1. GePbCSn (P3m1), -1.5% biaxial strain in the (0001) plane: GGA-PBEsol εzz (z normal to the (0001) plane) 0.794 %